Calculated properties

O at the Σ5 (001) twist grain boundary in fcc Cu (1.56 solute atoms per nm²) was studied in PBEsol (remark: the same calculation in r2SCAN missed its lab check), where its segregation energy from its most stable site in bulk Cu (negative if bound) (most stable site) equals -0.82 eV.